Simulation summary

Ag2VI3O11 (Pbca, No. 61) was studied in r²SCAN0, where its calculated Eg equals 3.52 eV. Within rev-vdW-DF2, ZnBr2 (zinc(II) bromide) (I41/acd, No. 142) is found to have a calculated Eg of 2.92 eV.